Simulation summary

SrHCl₃ in #14; HSE06; calculated Eg (direct) 6.97 eV; calculated fundamental gap including spin–orbit effects 6.88 eV
Ag4Au8Si in Pmm2; r²SCAN; mean atomic volume 18.2 Å³/atom